First-principles data

CaNiAs (calcium nickel arsenide) [P6₃/mmc] was studied in r2SCAN, where its average Ca Bader charge equals 1.42 e, its average Ni Bader charge equals -0.34 e and its average As Bader charge equals -1.08 e.

Within r2SCAN+U, KUPuBr₆ (potassium uranium plutonium bromide) [P-31c] is found to have an average K Bader charge of 0.87 e, an average U Bader charge of 2.00 e, an average Pu Bader charge of 1.55 e and an average Br Bader charge of -0.74 e.